{"formula": "trigonal Bi₂SbTe₃", "sg": "#156", "case": "V_Te× (site 3 of 6), 36-atom cell, chemical potentials of the pure elements", "xc": "revPBE+D3(BJ)", "remark": "doubtful: it includes the strain energy of another functional's geometry", "defect formation energy [eV]": 2.2}
{"formula": "orthorhombic AgAlCd₂Te₄", "sg": "#25", "case": "Alᵢ×, 32-atom cell, chemical potentials of the pure elements", "xc": "r2SCAN", "defect formation energy [eV]": 1.9}
{"formula": "rhombohedral AlB₂InO₆", "sg": "#148", "xc": "PBEsol", "εs": 9}
{"formula": "rutile WO2", "sg": "P42/mnm", "case": "(100) surface, 9.9 Å film", "xc": "BLYP", "electronic density of states near the Fermi level (within about 0.2 eV) [states/eV per atom]": 0.380}
{"formula": "monoclinic Bi₃Cu₄S₈Sb", "sg": "#6", "xc": "HSEsol", "computed bandgap [eV]": 1.2}
{"formula": "trigonal As₂Be₂Ca", "sg": "#164", "case": "V_As×, calculated in a cell of 45 atoms", "xc": "HSE06", "remark": "doubtful", "net spin magnetisation per cell [μ_B]": 1}
{"formula": "rhombohedral FePd", "sg": "#166", "xc": "PET-OMat-S (machine-learned potential)", "B0 [GPa]": 158}
{"formula": "rock-salt CNb", "sg": "#225", "expt.": "a = 4.461 Å (γ, fcc (rock-salt))", "xc": "r2SCAN", "lattice constant a [Å]": 4.482}
{"formula": "α-Sr2VO4", "sg": "I4/mmm", "xc": "PBE", "enthalpy of formation [eV atom⁻¹]": -2.8}
{"formula": "orthorhombic C₃Ge₃Si₄Sn₂", "sg": "#25", "case": "Al_Si (next to 4 Ge), sublattice concentration 1/8", "xc": "PBEsol", "electronic density of states near the Fermi level (within about 0.4 eV) [states/eV per atom]": 0.119}
{"formula": "tetragonal HLi₄N(001)", "sg": "#88", "case": "9.8-Å-thick slab", "xc": "LAK", "remark": "doubtful: it includes the strain energy of another functional's geometry", "γ_surf [J/m²]": 0.8}
{"formula": "CoNiCu2Al6", "sg": "P3m1", "xc": "LDA", "electronic density of states near the Fermi level (within about 0.4 eV) [states/eV per atom]": 0.237}